{"compound": "aqueous reaction CH3C(O)OOH + H16GeOSi9 (SMILES O[Si]12[SiH2][SiH]3[SiH2][SiH]([SiH2][SiH]([SiH2]3)[GeH2]1)[SiH2]2) → CH3COOH + H16GeO2Si9 (SMILES O[Si]12[O][GeH2][SiH]3[SiH2][SiH]([SiH2][SiH]([SiH2]3)[SiH2]1)[SiH2]2)", "system": "undissociated molecules at 1 mol/L in pure water, no explicit solvent", "method": "LC-ωPBE-D3(BJ)/SMD//B3LYP-D4", "remark": "checked against only a few measurements", "reaction free energy at 25 °C [kJ mol⁻¹]": -422.8}
{"compound": "solution-phase reaction H2O + Si(OH)2(CH2OH)(OSiH3) → Si(OH)3(CH2OH) + SiH3(OH) (solvent: water)", "system": "undissociated molecules at 1 mol/L in pure water, no explicit solvent", "method": "PBE0-D3(BJ)/SMD//B3LYP-D4", "remark": "checked against only a few measurements", "reaction free energy at 25 °C [kJ mol⁻¹]": 6.2}
{"compound": "solution-phase reaction H2O2 + Si(OH)3(SiH2SiH3) → H2O + Si(OH)3(OSiH2SiH3) (solvent: water)", "system": "undissociated molecules at 1 mol/L in pure water, no explicit solvent", "method": "ωB97M-V/C-PCM//B3LYP-D4", "remark": "checked against only a few measurements", "reaction free energy at 25 °C [kJ mol⁻¹]": -536.1}
{"compound": "aqueous reaction H2O2 + H16Ge10O2 (SMILES [OH][Ge]1([OH])[GeH]2[GeH2][GeH]3[GeH2][GeH]([GeH2]2)[GeH2][GeH]1[GeH2]3) → H2O + H16Ge10O3 (SMILES [OH][Ge]1([OH])[O][GeH]2[GeH2][GeH]3[GeH2][GeH]([GeH2]2)[GeH2][GeH]1[GeH2]3)", "system": "undissociated molecules at 1 mol/L in pure water, no explicit solvent", "method": "r2SCAN-D4/SMD//B3LYP-D4", "remark": "checked against only a few measurements", "reaction free energy at 25 °C [kJ mol⁻¹]": -358.6}
{"compound": "the aqueous reaction H2O + Al(OH)2(OAlCl2(H2O))(H2O) → AlCl2(OH)(H2O) + Al(OH)3(H2O)", "system": "undissociated molecules at 1 mol/L in pure water, no explicit solvent", "method": "ωB97M-V/SMD//B3LYP-D4", "remark": "checked against only a few measurements", "reaction free energy at 25 °C [kJ mol⁻¹]": 37.5, "electronic reaction energy ΔE [kJ mol⁻¹]": 65.6}
{"compound": "solution-phase reaction HCl + Ti(OH)3(NHTiF3) → TiF3Cl + Ti(OH)3(NH2) (solvent: water)", "system": "undissociated molecules at 1 mol/L in pure water, no explicit solvent", "method": "PBE0-D3(BJ)/SMD//B3LYP-D4", "remark": "checked against only a few measurements", "reaction free energy at 25 °C [kJ mol⁻¹]": -83.8}
{"compound": "solution-phase reaction HCl + AlCl2(NH2)(H2O) → NH3 + AlCl3(H2O) (solvent: water)", "system": "undissociated molecules at 1 mol/L in pure water, no explicit solvent", "method": "LC-ωPBE-D3(BJ)/SMD//B3LYP-D4", "remark": "checked against only a few measurements", "reaction free energy at 25 °C [kJ mol⁻¹]": 10.8}
{"compound": "reaction SiF3(Si(GeH3)2(SiH3)) + H2O → SiF3(OH) + SiH(GeH3)2(SiH3) in aqueous solution", "system": "undissociated molecules at 1 mol/L in pure water, no explicit solvent", "method": "PBE0-D3(BJ)/SMD//B3LYP-D4", "remark": "checked against only a few measurements", "reaction free energy at 25 °C [kJ mol⁻¹]": -86.8}